DFT results

## α-cristobalite SiO2(101) surface with 4.9 single silanol groups per nm², band of the rock of CH3 bonded to Si (mixed with the antisymmetric Si-C stretch of CH3 bonded to Si; the 2nd highest in wavenumber of 3 such; 2 modes per cell) at the reacting site before the step O-SiMe3* + AlMe2(OiPr) → O-AlMe(OiPr)* + SiMe4 (earlier: SiMe3(NMe2) binds at O-H and loses NMe2 as HNMe2), 1.6 nm² cell
rev-vdW-DF2 results
remark: such values missed their lab check in r2SCAN+rVV10
mean harmonic wavenumber weighted by IR intensity: 748 cm-1